Simulation summary

crystal & case & method & remark & d_min(H_ads-O_surf) [Å] \\
\hline
atomic H adsorbed on fluorinated anatase TiO2(001), with 4.7 terminal F per nm² & 0.78 adsorbates per nm² & r2SCAN+rVV10 & a self-trapped state could be lower; the gap nearly closes, so it's sensitive to the cell and method; distant slab atoms move, so it may depend on the cell's size; the real surface's reconstruction is left out & 0.97 \\